Ag2NiMnO4 [P2/m]
functional: r²SCAN+U
heat of formation: -1.16 eV atom⁻¹

orthorhombic RbNb3O6(TeO3)2 [No. 57]
functional: DFT-r2SCAN
heat of formation: -2.28 eV atom⁻¹